{"compound": "monoclinic hafnium molybdate", "space_group": "C2/c", "system": "Mo-on-Hf antisite, under the most favorable growth conditions for the defect", "method": "r2SCAN with HSE06 band edges", "remark": "further charges may be stable", "formation energy with Fermi level in mid gap [eV]": 0.78}
{"compound": "Ba2ScO4", "space_group": "I4/mmm", "method": "HSE06", "calculated band gap [eV]": 0.25}
{"compound": "W3Te2Se4", "space_group": "P-6m2", "system": "holes", "method": "HSE06 with spin–orbit coupling", "highest power factor over relaxation time (with a coefficient of at least 100 microvolt per K, 600 K) [×10¹⁰ W/(m K² s)]": 4.4}
{"compound": "intermetallic NiAuSn2", "space_group": "P-3m1", "method": "r2SCAN", "quadrupole coupling size (Au) [MHz]": 315, "highest NQR line (Au) [MHz]": 157}
{"compound": "CaIn15Sn4", "space_group": "P4/mmm", "method": "r2SCAN", "energy above hull [meV/atom]": 74}
{"compound": "PdF4 (110) on top of TlInSe2 (110)", "method": "r2SCAN+rVV10 with HSE06 band edges", "remark": "this method missed its lab check", "conduction offset (film less substrate) [eV]": -0.14}
{"compound": "Sc2FeNiC (scandium iron nickel carbide)", "space_group": "P4/mmm", "method": "r2SCAN with spin–orbit coupling", "orbital moments (spins along c, Fe) [μB]": 0.036, "orbital moments (spins along a, Fe) [μB]": 0.021}
{"compound": "Sr2Cu4GeP3", "space_group": "P-4m2", "method": "r2SCAN", "bulk over shear modulus": 2.28}
{"compound": "intermetallic HfRhIrGa", "space_group": "I-4m2", "system": "iridium-193 Mössbauer spectra", "method": "r2SCAN", "isomer shift against Ir metal (Ir) [mm/s]": 0.24, "quadrupole splitting (Ir) [mm/s]": 1.52, "field gradient Vzz (Ir) [×10²¹ V/m²]": 9.86, "field gradient's asymmetry (Ir)": 0.00}
{"compound": "Ba6Sc2Al4O15", "space_group": "P2/c", "system": "Al on Sc's site, in the growth that favours it most", "method": "r2SCAN with HSE06 band edges", "formation energy with Fermi level in mid gap [eV]": 0.95}
{"compound": "PbCo(PO4)2", "space_group": "C2/m", "method": "r2SCAN+U", "distance to the next valence band of its spin [eV]": 0.14}
{"compound": "BaY2Si2O7F2", "space_group": "P-1", "system": "substitutional vanadium on the Y site, 2i site at (0.17, 0.2, 0.62)", "method": "r2SCAN with HSE06 band edges", "emission width at 300 K (hole capture at charge -1) [eV]": 0.73}
{"compound": "intermetallic WCoIr2", "space_group": "Amm2", "method": "r2SCAN with spin–orbit coupling", "magnetic anisotropy constant [MJ/m³]": 0.78, "magnetic anisotropy energy [meV per magnetic atom]": 0.27}
{"compound": "tetragonal Mn3Ge", "method": "r2SCAN with spin–orbit coupling", "magnetic anisotropy constant [MJ/m³]": 1.68, "magnetic anisotropy energy [meV per magnetic atom]": 0.18, "magnetic anisotropy field [T]": 16, "magnetic hardness parameter": 5.42, "bound on the energy product [kJ/m³]": 14, "experiment": "magnetic anisotropy constant = 0.91 MJ/m³ (D0_22, 298 K)"}
{"compound": "intermetallic SrMgAu2Ga", "space_group": "I-4m2", "system": "gold-197 Mössbauer spectra", "method": "r2SCAN", "quadrupole splitting (Au) [mm/s]": 2.11, "field gradient Vzz (Au) [×10²¹ V/m²]": 18.7, "field gradient's asymmetry (Au)": 0.61}
{"compound": "AuPb2 on a β-Ga2O3 (100) substrate", "method": "r2SCAN with HSE06 band edges", "remark": "this method failed its lab check", "electron barrier [eV]": 0.19}